First-principles data

When K2PdSe2 (Immm) is calculated with r2SCAN+rVV10, the a-axis hole effective mass is 0.91 m₀, the effective hole mass parallel to b is 2.5 m₀ and the effective mass of holes in the c direction is 12 m₀.